{"formula": "Ti₃Te (titanium telluride)", "sg": "Pm-3m", "case": "(111) slab, t_film = 9.4 Å", "xc": "LDA", "density of states N(E) averaged over approximately EF ± 0.2 eV [states/eV per atom]": 1.228}
{"formula": "Mg5ZnGa4", "sg": "P4/mmm", "case": "(110) surface, 9.3 Å film", "xc": "HISS", "density of states N(E) averaged over approximately EF ± 0.2 eV [states/eV per atom]": 0.323}
{"formula": "Ca3MgIn4", "sg": "P4/mmm", "case": "(110) surface, 13.1 Å film", "xc": "PBEsol", "remark": "doubtful: the cell's symmetry or starting geometry may have kept it from a lower structure", "density of states N(E) averaged over approximately EF ± 0.2 eV [states/eV per atom]": 0.428}
{"formula": "Pd₄BiAs₃ (palladium bismuth arsenide)", "sg": "Imm2", "case": "(010) slab, t_film = 6.0 Å", "xc": "TM", "density of states N(E) averaged over approximately EF ± 0.2 eV [states/eV per atom]": 0.661}